Simulation summary

DFT (LDA) predicts that ordered MoS0.5Se1.5 [P-1, no. 2] (remark: doubtful: it includes the strain energy of another functional's geometry) has an E_form of -0.69 eV per atom.